DFT results

In4P3As (P3m1) / HSE06 / computed energy gap: 1.05 eV
Ag2 F5 Sc1 (Immm, #71), pressure: 6 GPa / HSE06 / computed energy gap: 3.46 eV